Computed values

r2SCAN+rVV10 with HSE06 band edges gives a film of HfH2(112) on In2O3(100) (remark: this method failed a lab check: a barrier's change between two metals on one substrate) an electron barrier of -0.73 eV and a hole barrier of 3.33 eV.
dielectric-dependent PBE0 predicts that amorphous Zr0.9Mg0.1O1.9 on 4H-SiC (remark: a learned potential made the glass) has a computed insulator gap of 5.520 eV.
r2SCAN+rVV10 gives a film of Si(110) on MoO3(100) a work of separation of 1.68 J/m², a shortest distance across of 1.63 Å and an interface dipole of -1.61 eV.
r2SCAN with HSE06 band edges gives Ir2Si on Si(110), with segregated Al (remark: this method failed its lab check) an electron barrier of 0.63 eV and a hole barrier of 0.49 eV.
r2SCAN with HSE06 band edges gives the interface between Ag3In and 4H-SiC(0001) (remark: this method failed its lab check) an electron barrier of 1.54 eV and a hole barrier of 1.60 eV.
r2SCAN+rVV10 gives a film of LaBO3(101) on Na3As(10-11) a work of separation of 0.88 J/m², a shortest distance across of 2.22 Å and an interface dipole of 0.42 eV.
r2SCAN+rVV10 with HSE06 band edges gives a film of CrB(010) on Ge(100) (remark: this method failed a lab check: a barrier's change between two metals on one substrate) an electron barrier of 0.45 eV and a hole barrier of 0.22 eV.
r2SCAN with HSE06 band edges predicts that the interface between HfN and InGaAs2(001) (remark: this method failed a lab check: a barrier's change between two contacts on one III–V crystal; this method failed a lab check: a barrier's change between two nitrides or other such compounds on Si or Ge) has an electron barrier of -0.05 eV and a hole barrier of 0.57 eV.
r2SCAN+rVV10 predicts that a film of Cr2AlC(0001) on InGaN2(010) [wurtzite (10-10)] has a shortest distance across of 2.02 Å and an interface dipole of 0.68 eV.
hybrid DFT (HSE06) predicts that beryllium sitting on gallium or indium sites where the In0.5Ga0.5As layer meets the underlying InP(001) (at a coverage of 1.43 × 10¹⁴ atoms cm⁻²) has an energy relative to the main interface site (in place of In, in the interior of InP) of 0.31 eV, an energy relative to the main interface site (in place of In, in the first atomic layer of InP) of 0.08 eV, an energy relative to the main interface site (in place of Ga, in the second atomic layer of In0.5Ga0.5As) of 0.00 eV and an energy relative to the main interface site (in place of Ga, in the interior of In0.5Ga0.5As) of -0.02 eV.
DFT (r2SCAN) predicts that the Al3La–amorphous Al2O3 interface (remark: a learned potential made the glass; this method failed a lab check: effective work function on HfO₂) has an effective work function of 3.416 eV.
r2SCAN+rVV10 with HSE06 band edges gives a film of TmAu(110) on triclinic HfZrO4(001) [baddeleyite (001)] (remark: this method failed a lab check: a barrier's change between two metals on one substrate; 4f levels left out) an electron barrier of 0.86 eV and a hole barrier of 4.51 eV.